TiMnO$_3$-II, -2.4% biaxial strain in the (0001) plane by DFT-PBEsol => theoretical direct gap E$_g$,dir 0.639 eV
BaSrZr2O6 (space group Imm2), -1% uniaxial strain along [100] by DFT-PBEsol => theoretical band gap 3.50 eV
Hg$_2$ZnTe$_3$ (space group I4/mmm, #139) by DFT-PBEsol => V/N 25.7 Å³ per atom
RbIBr$_6$ (space group R-3m, #166) by DFT-PBEsol => Hill-averaged shear modulus G$_H$ 5.37 GPa, modulus of elasticity (Hill average) 13.77 GPa, elastic constant C$_{11}$ 13.12 GPa, elastic constant C$_{12}$ 5.75 GPa, elastic constant C$_{13}$ 11.77 GPa
TiRuNi$_3$Al$_3$ (space group Amm2, #38) by r²SCAN+rVV10 (remark: doubtful: it includes the strain energy of another functional's geometry) => formation energy from the elements -0.68 eV atom⁻¹
NaLiVF$_6$ (space group P312, #149) by DFT (LDA) => V/N 10.5 Å³ per atom
In6Te2Se3S (space group P3m1) by SevenNet-0+D3(BJ) (machine-learned potential) (remark: without LO-TO splitting) => ω$_{max}$(Γ) 236 cm⁻¹
SbTaO$_4$ (space group Cmc2$_1$, #36) by DFT-r2SCAN => formation energy from the elements -2.38 eV atom⁻¹
ordered NiZr$_{0.625}$Ti$_{0.375}$ (space group I4/mmm, #139) by DFT-PBEsol => V/N 14.8 Å³ per atom
Na3Mn2BiO6 (space group C2) by SevenNet-0 (machine-learned potential) (remark: without LO-TO splitting) => ω$_{max}$(Γ) 474 cm⁻¹
In$_6$Ag$_2$Ga (space group P-3m1, #164) by revTPSS => mean density of states in a window of roughly ±0.2 eV centred on E$_F$ 0.383 states/eV per atom
AgMnF3 (space group Pm-3m) by PET-OMat-S (machine-learned potential) => Hill-averaged shear modulus G$_H$ 18.19 GPa, modulus of elasticity (Hill average) 50.30 GPa, elastic constant C$_{11}$ 119.7 GPa, elastic constant C$_{12}$ 47.22 GPa, elastic constant C$_{44}$ 11.03 GPa, ν$_H$ 0.383
Zr10NbW (space group P-1) by DFT-HSE06 => theoretical band gap 0.00 eV
Sb$_2$SeS$_2$, free-standing 2D crystal, +1.5% biaxial strain in its plane by HSE06@PBE => theoretical direct gap E$_g$,dir 1.728 eV
In$_4$Ga$_3$N$_6$Sb (space group R3m, #160) by DFT-r2SCAN => density ρ 6.356 g/cc, average nearest-neighbor distance ⟨d$_{NN}$⟩ 2.095 Å, lattice parameter along the a axis 3.392 Å, lattice constant c 68.77 Å, N-site bond length averaged over the 4 nearest neighbours 2.095 Å
matlockite-type bismuthyl bromide by DFT (LDA) => effective mass of electrons 0.35 m0